Simulation summary

Compound & Space group & Method & Result \\
\hline
half-Heusler ZrIrAs & - & r2SCAN & mass density 10.37 g/cc; energy relative to competing phases -44 meV per atom; energy of cohesion 6.29 eV per atom \\
trigonal CuCoTe$_{2}$ & #164 & r²SCAN+rVV10 & mass density 8.25 g/cc; energy of cohesion 3.57 eV per atom; total DOS at the Fermi energy 0.356 per eV per atom \\